{"compound": "Pb2TiSnO6", "space_group": "I4mm", "system": "neutral Pb vacancy, 30-atom cell", "method": "DFT (PBEsol)", "remark": "doubtful: the moment doesn't fit the electron count, so bands are partly filled on this k-mesh", "net spin magnetization integrated over the cell [μ_B]": 1.747, "highest spin moment of any atom [μ_B]": 0.178}
{"compound": "Mg₂TiGeO₆", "space_group": "R3", "system": "neutral point defect V_Mg (site 2 of 2), supercell size: 40 atoms", "method": "DFT (PBEsol)", "net spin magnetization integrated over the cell [μ_B]": 2, "highest spin moment of any atom [μ_B]": 0.196}
{"compound": "MnB₂", "space_group": "P6/mmm", "system": "neutral point defect V_Mn, supercell size: 24 atoms", "method": "HSE03", "net spin magnetization integrated over the cell [μ_B]": 4.091, "highest spin moment of any atom [μ_B]": 3.400}
{"compound": "antiperovskite Li3OBr", "space_group": "Pm-3m", "system": "neutral Li interstitial, 40-atom cell", "method": "DFT (PBEsol)", "remark": "doubtful", "net spin magnetization integrated over the cell [μ_B]": 0.382, "highest spin moment of any atom [μ_B]": 0.003}
{"compound": "Cs2HfI6", "space_group": "Fm-3m", "system": "neutral Cs vacancy, 36-atom cell", "method": "DFT (PBE)", "remark": "doubtful", "net spin magnetization integrated over the cell [μ_B]": 0.916}
{"compound": "Bi₂O₂Se", "space_group": "I4/mmm", "system": "point defect Ge_Bi, sublattice concentration 1/10", "method": "DFT (PBE)", "remark": "doubtful: the moment doesn't fit the electron count, so bands are partly filled on this k-mesh", "net spin magnetization integrated over the cell [μ_B]": 0.880, "highest spin moment of any atom [μ_B]": 0.198}
{"compound": "Na₃SbO₄", "space_group": "P4̄3n", "system": "point defect Ge_Sb, sublattice concentration 1/4", "method": "DFT (PBEsol)", "net spin magnetization integrated over the cell [μ_B]": 1, "highest spin moment of any atom [μ_B]": 0.180}
{"compound": "InAlP2", "space_group": "P3m1", "system": "neutral In vacancy (site 1 of 2), 32-atom cell", "method": "DFT (PBE)", "remark": "doubtful: the moment doesn't fit the electron count, so bands are partly filled on this k-mesh", "net spin magnetization integrated over the cell [μ_B]": 1.143, "highest spin moment of any atom [μ_B]": 0.292}
{"compound": "CdZn₇S₈", "space_group": "P3m1", "system": "point defect P_S (site 3 of 8), 12.5% P substitution", "method": "DFT (r2SCAN)", "remark": "doubtful", "net spin magnetization integrated over the cell [μ_B]": 0.377, "highest spin moment of any atom [μ_B]": 0.158}
{"compound": "Sr₃Mg₅AlSb₆", "space_group": "C2/m", "system": "small pair separation", "method": "hybrid DFT (HSE06)", "remark": "doubtful", "net spin magnetization integrated over the cell [μ_B]": 0.000}
{"compound": "W₃MoSe₈", "space_group": "Pmm2", "system": "point defect Cl_Se (site 3 of 4), sublattice concentration 1/16", "method": "DFT (PBE)", "remark": "doubtful", "net spin magnetization integrated over the cell [μ_B]": 0.000, "highest spin moment of any atom [μ_B]": 0.000}
{"compound": "AlSb", "space_group": "F4̄3m", "system": "neutral point defect V_Sb, supercell size: 32 atoms", "method": "DFT (PBEsol)", "remark": "doubtful", "net spin magnetization integrated over the cell [μ_B]": 0.332, "highest spin moment of any atom [μ_B]": 0.014}
{"compound": "Ba2ZrTiO6", "space_group": "Fm-3m", "system": "V substituting for Zr, 1 in 4", "method": "LDA+U", "net spin magnetization integrated over the cell [μ_B]": 1, "highest spin moment of any atom [μ_B]": 0.906}
{"compound": "YScAlN₃", "space_group": "P1", "system": "neutral point defect V_Y (site 2 of 2), supercell size: 24 atoms", "method": "DFT (PBEsol)", "remark": "doubtful: it relaxed to a cell whose proportions differ from the given one's by over 8%", "net spin magnetization integrated over the cell [μ_B]": 0.747, "highest spin moment of any atom [μ_B]": 0.120}
{"compound": "Be₂SiGeAs₄", "space_group": "I4̄", "system": "point defect Sb_Si, sublattice concentration 1/5", "method": "TASK", "remark": "doubtful: the moment doesn't fit the electron count, so bands are partly filled on this k-mesh", "net spin magnetization integrated over the cell [μ_B]": 0.854, "highest spin moment of any atom [μ_B]": 0.070}
{"compound": "wurtzite ZnSe", "space_group": "P63mc", "system": "In substituting for Zn, 1 in 18", "method": "DFT (PBEsol)", "remark": "doubtful", "net spin magnetization integrated over the cell [μ_B]": 0.258, "highest spin moment of any atom [μ_B]": 0.066}